First-principles data

Compound, Symmetry, System, Theory, Remark, ¹¹⁵In isotropic hyperfine constant [MHz], ¹¹⁵In dipolar hyperfine coupling T (A∥ = A_iso + 2T) [MHz]
InGaZnO4, P2/m, "W on In's site next to a vacancy of Ga, Ga and Zn ordered in rows, charge +1, spin 1/2, on the In site with 6 O at a mean 2.19 Å, about C1 symmetry, nucleus: In with 6 O at 2.14 to 2.21 Å, 4.85 Å from the atom with the most spin", r2SCAN on HSE06 geometries, not fully relaxed; the isotropic part lacks core polarization, -2.51, 0.13
bixbyite In2O3, "Ia-3, cubic", "point defect O_i, charge +1, spin 1/2, about C1 symmetry, nucleus: In with 6 O at 2.12 to 2.24 Å, 4.62 Å from the atom with the most spin", r2SCAN on HSE06 geometries, the isotropic part lacks core polarization, -9.80, 0.26